Calculated properties

Task: estimate the r²SCAN+rVV10 shifted to the HSE06 gap result for Au3TaSe4 in P-43m, cubic.
Answer: α_direct at λ = 589 nm 4.8 per μm and ideal solar cell efficiency η (thickness L = 0.5 μm, direct absorption) 17.9 %

Q: What does r2SCAN give for Ta2NbFe8Al in P3m1, trigonal?
A: The Fermi-level DOS including spin-orbit effects is 0.67 per eV per atom and the cohesive energy per atom with spin-orbit coupling (SOC) is 5.24 eV/atom.

Task: estimate the r2SCAN result for KDy(CO3)2 in C2/c, monoclinic.
Answer: electron effective mass m_n* (density of states) 1.3 m0, conduction band effective density of states N_c at 300 K 3.9e+19 per cm³, spacing of the two lowest CBs 0.28 eV, effective mass (holes) 3.4 m0, valence-band density-of-states effective mass 4.5 m0 and effective DOS N_v (T = 300 K) 2.4e+20 per cm³

Q: What does r2SCAN give for La2CuS4 in P2_1/c, monoclinic?
A: The 46 component of the elastic stiffness tensor in Voigt notation is -1.6 GPa.

Task: estimate the r²SCAN+U result for Cu3V4O12 in Cm.
Answer: net spin moment 0.05 Bohr magnetons per atom

Task: estimate the r2SCAN result for Sc3ZrAg2 in P4/mmm, tetragonal.
Answer: K_0 81 GPa

Q: What does r2SCAN give for CaNiAlSi2 in I-4m2, tetragonal?
A: The spectral width of the hyperbolic regime is 0.00 eV and the absorptive part ε_2 of the interband dielectric function averaged from 800 to 2500 nm is 16.

Q: What does r2SCAN give for Cu4MnS4 in I-42m?
A: The ΔE_f is -0.45 eV/atom.